{"formula": "ZrNbAl₆", "sg": "C2/m, no. 12", "xc": "r2SCAN", "average nearest-neighbor distance at the 12-coordinate Zr site [Å]": 2.891}